DFT results

Within DD-PBE0 on HSE06 geometries, the (Li(i) + N(O)) complex in alpha-quartz silicon(IV) oxide in P3_221, No. 154 (charge -1, spin 1/2, about C1 symmetry, nucleus: Si with 4 O at 1.60 to 1.62 Å, 3.14 Å from the atom with the most spin) (remark: this charge is never the stable one; the isotropic part lacks core polarization) is found to have a ²⁹Si Fermi contact term of -25.2 MHz and an anisotropic ²⁹Si hyperfine constant b (A∥ = a + 2b) of -1.33 MHz.
H2O* → OH* + H* on Ir(111) with 2.5 Me-amd per nm² (1.61 nm² cell, Me-amd: N,N'-dimethylacetamidinate) was studied in RPBE//rev-vdW-DF2, where its activation barrier relative to the adsorbed reactant equals 1.12 eV, its reverse activation energy relative to the separately adsorbed products equals 0.49 eV and its transition-state level on the energy profile, with the gas-phase reactant as zero equals 0.74 eV.
Within ωB97M-V/C-PCM//B3LYP-D4, the aqueous cleavage of the Si-N bond of Si(OH)3-NHSiH3 (a cluster model of silicon nitride) by HF (6 further explicit waters, etchant at 1 mol/L, associative path) (remark: this method missed its lab check) is found to have a reactant-complex free energy at 25 °C, referenced to the free reactants of 22.6 kJ/mol, a first transition-state free energy referenced to the reactants at infinite separation (silicon–fluorine bond formation, 25 °C) of 51.2 kJ/mol, a free energy of the adduct intermediate relative to the isolated reactants at 25 °C of -9.3 kJ/mol, a Gibbs energy at 25 °C of the second transition state, where the silicon–nitrogen bond breaks, referenced to infinitely separated reactants of -8.8 kJ/mol and a ΔGPC relative to isolated reactants (T = 25 °C) of -30.1 kJ/mol.
a Ga dangling bond back-bonded to three N atoms near the interface of Si3N4 on the polar faces of GaN (0.6 Å into the GaN from interface 1, the Ga face, (0001), of GaN against Si3N4, total charge 0, reaction: Ga• + H2 → Ga-H + H) was studied in DFT-HSE06 (remark: one path at one site in one model; an end point may not be fully relaxed; not checked against measurements), where its E(separated products) − E(separated reactants) equals 1.05 eV.
Within TASK on r2SCAN+rVV10 geometries, W-site-doped 2H-WS2 (P63/mmc) with an atomic ratio Ru/(W + Ru) of 4.17% (7.7×10²⁰ cm⁻³) (3D bulk layered phase, charge-neutral ordered dopants, undoped r2SCAN+rVV10 cell, mm2 dopant site, no spin-orbit) (remark: not checked against measurements; another form is close in energy, and other methods may prefer it; the valence band edge is ill-defined) is found to have an energy of the lowest VBM-derived level in the doped crystal relative to the undoped VBM of -0.146 eV, a spectral weight in the lowest-energy level arising from valence band edge splitting of 73 %, a shift caused by doping in the second lowest of the levels split from the top of the valence band of 0.244 eV and a spectral weight carried by the second-lowest component of the split valence band maximum of 21 %.
An O atom (bonded to 1 In and 2 Ga; 3.27 Å from the defect) at an O vacancy with one H 2.1 Å away (charge -1; as H on metal; the missing O was bonded to 3 Ga; the metals nearest to the vacant site are Ga at 1.7 Å, In at 1.7 Å, Ga at 2.7 Å, Ga at 3.3 Å and Ga at 3.4 Å) in amorphous In-Ga oxide (In:Ga = 1:1) was studied in LAK on r2SCAN geometries (remark: such values missed their lab check; a learned potential made the glass; metals trap two of the electrons, and in HSE06 such forms are almost never as stable as charge +1; includes a lasting rearrangement of the glass), where its ¹⁷O quadrupole coupling constant (C_Q) equals 4.65 MHz.
Mg diffusing by the vacancy mechanism in rhodium monosilicide in Pnma, No. 62 (Si-site species + V_Si pair, cell setting with b < a < c) was studied in DFT-r2SCAN, where its QTAIM (Bader) net atomic charge of Mg at the saddle point equals 1.57 e, its magnetic moment of Mg at the transition state equals 0 μ_B, its transition-state relaxation volume equals 2.5 Å^3, its d_min(Mg-Rh) at the TS equals 2.44 Å and its d_min(Mg-Si) at the TS equals 2.46 Å.
Within RPBE on r2SCAN geometries, substitutional lanthanum on an zirconium site in a-ZrB2 (mean value over the sites sampled) (remark: not checked against measurements; a learned potential made the glass; sites were chosen for an easy hop of the host's atom) is found to have a binding energy with an adjacent zirconium vacancy, positive when binding is favorable of 0.51 eV, an energy barrier for hopping into an adjacent Zr vacancy of 0.60 eV and an activation energy offset from zirconium self-diffusion by vacancy hopping (migration energy difference minus vacancy binding energy) of -1.38 eV.